DFT results

Calculations on Co₃Ni [Pm-3m] with HSE06 (remark: doubtful: the cells may be in different spin or electronic states, so their differences needn't come from the stated change) yield a DOS near EF (about ±0.2 eV) of 0.387 states/eV per atom, a spin polarisation of the electronic states near the Fermi level of -45.30 % and a maximum spin magnetic moment on a single atom of 2.034 Bohr magnetons.

With r²SCAN, we obtain for the (100) surface of titanium orthosilicate (TiSiO₄) [P-42₁m] (10.9 Å film) a surface formation energy of 0.91 J/m².